Computed values

Calculations on N(ads) on the Ru (10-10) facet (N at its most stable site, 1.4 atoms/nm²) with rev-vdW-DF2 (remark: this method missed its lab check on pure metals) yield an adsorption energy (N taken from gaseous NH3 minus 3/2 H2, negative if exothermic) of 0.10 eV.